First-principles data

With HSE06, we obtain for V_{O}-V_{O} in hexagonal lanthana (space group P-3m1, No. 164) (charge -2, spin 1, on the O site with 6 La at a mean 2.73 Å and the O site with 4 La at a mean 2.39 Å, about Cs symmetry, nucleus: La with 6 O at 2.34 to 2.73 Å, 6.73 Å from the atom with the most spin, mean of 2 alike) (remark: hardly checked against measurements for such a metal; the orbital term is left out, and may be large; the isotropic part lacks core polarization) a ¹³⁹La isotropic hyperfine coupling constant of 13.1 MHz and a b(¹³⁹La) (A∥ = a_iso + 2b) of 1.01 MHz.